According to r2SCAN+rVV10, a single Ag adatom on Ru(0001) under 3% of biaxial tension has an adatom–Ru bond length (shortest) at the lowest-barrier diffusion transition state of 2.66 Å, a saddle-point height over the outermost atom of the clean surface, lowest-energy hopping path of 2.22 Å, a q_Bader at the saddle point of the easiest hop of 0.01 e and an abs(ms) of the adatom from Hirshfeld partitioning, saddle point of the lowest-barrier hop of 0.00 μ_B.